Calculated properties

vdW-DF2 run on MeOH adsorbed on bare cubic TaN(100), distorted, coverage 0.65 per nm², intact (remark: the thin slab distorts; the surface is metastable, as it has a lower form) finished: minimum O-Ta distance between adsorbate O and surface Ta = 2.30 Å
vdW-DF2 run on Ta(110) with adsorbed OH and no other surface species or termination layer, molecularly adsorbed at 0.81 per nm² (remark: at best metastable, as a reacted form is lower in r2SCAN+rVV10) finished: minimum O-Ta distance between adsorbate O and surface Ta = 2.28 Å